Mg₂Sc₃Pd₃ (P6₃/mcm, hexagonal), neutral vacancy on the Sc sublattice, 32-atom cell / r2SCAN meta-GGA / DOS within ~0.4 eV of EF 0.712 states/eV per atom
orthorhombic CaZrO₃, Sr on the Zr site, 1 in 8 / r2SCAN meta-GGA / net spin magnetization integrated over the cell 2 μ_B / largest single-site spin moment (m_max) 0.564 μ_B
PbCd₃Se₄ (Pm, monoclinic), As on the Se site (site 1 of 4), 6.25% As / HISS / theoretical largest energy gap near the Fermi level 0.418 eV / theoretical highest occupied to lowest unoccupied eigenvalue gap 0.316 eV / net spin magnetization integrated over the cell 1 μ_B / largest single-site spin moment (m_max) 0.203 μ_B
(100) ordered Sn₀.₂₅Ge₀.₇₅ surface (C2, monoclinic), 16.7 Å film, hydrogen-capped / GGA-PBEsol / theoretical direct gap Eg,dir 0.346 eV